Calculations on the Σ13 (510)[001] symmetric tilt grain boundary in rock-salt MgO with r2SCAN meta-GGA yield a closest Mg-Mg contact distance of 2.80 Å, a minimum interatomic distance between Mg and O of 1.92 Å and a closest O-O contact distance of 2.80 Å.